Q: What does r²SCAN+D3(BJ) give for a neutral Mo vacancy (site 3 of 3) in Mo3VS5Se3 (space group P3m1) (36-atom cell)?
A: The average outward relaxation of the first-neighbor shell around the defect is 0.005 angstrom and the maximum atomic displacement in the host lattice is 0.168 angstrom.

Q: What does revTPSS give for orthorhombic IrMo$_{2}$Pt$_{5}$ (space group Amm2) (remark: doubtful: it includes the strain energy of another functional's geometry)?
A: The enthalpy of mixing ΔH$_{mix}$ from the P63/mmc end members MoIr$_{3}$ and MoPt$_{3}$ is 33.03 meV per atom.